monoclinic C$_{6}$N$_{6}$S$_{3}$ (P2$_{1}$, monoclinic) by rVV10 -> ρ$_{calc}$ 1.754 g cm⁻³, nearest-neighbor distance averaged over all atoms 1.357 angstrom, a 5.091 angstrom, unit-cell edge length b 9.770 angstrom, lattice constant c 9.767 angstrom, β angle of the conventional unit cell 100.5 degrees